Calculated properties

Task: estimate the PBEsol result for the band of the O-H stretch of weakly hydrogen-bonded OH bonded to Si (3 modes per cell) at the reacting site before the step O-H* + HfCl4 → O-HfCl3* + HCl on α-quartz SiO2(10-10) with 7.6 vicinal silanols per nm² (1.3 nm² cell) (remark: such values missed their lab check in r2SCAN+rVV10).
Answer: intensity-weighted average harmonic wavenumber 3410 cm^-1